Within r2SCAN, the (11-24) surface of KZnP [P63/mmc] is found to have an E_vac − E_VBM of 3.64 eV.
The (001) surface of Sn3S4 [#12] was studied in r2SCAN+rVV10, where its E_vac − E_VBM equals 5.37 eV.
The (001) surface of GaSe2 [#14] was studied in r2SCAN+rVV10, where its E_vac − E_VBM equals 5.75 eV.
Within r2SCAN, the (10-10) surface of Sm3FeAlS7 [#173] (remark: 4f levels left out) is found to have an E_vac − E_VBM of 4.97 eV.
Within r2SCAN, the (100) surface of Ba2YFe3O8 [#123] is found to have an E_vac − E_VBM of 4.39 eV.
The (100) surface of cubic spinel Zn2GeO4 was studied in r2SCAN, where its E_vac − E_VBM equals 7.61 eV.
The (010) surface of NaGdTi2O6 [#31] was studied in r2SCAN, where its E_vac − E_VBM equals 6.94 eV.
Within r2SCAN+rVV10, the (010) surface of Na2SiP2 [#72] is found to have an E_vac − E_VBM of 3.53 eV.
Within r2SCAN+rVV10, the (001) surface of Ca3NBr3 [#11] is found to have an E_vac − E_VBM of 5.74 eV.
Within r2SCAN+rVV10, the (001) surface of LaBiOS2 [P4/nmm] is found to have an E_vac − E_VBM of 5.31 eV.
Within r2SCAN, the (0001) surface of LiAsTeO6 [P-31c] is found to have an E_vac − E_VBM of 7.89 eV.
The (110) surface of orthorhombic SiS2 was studied in r2SCAN+rVV10, where its E_vac − E_VBM equals 6.48 eV.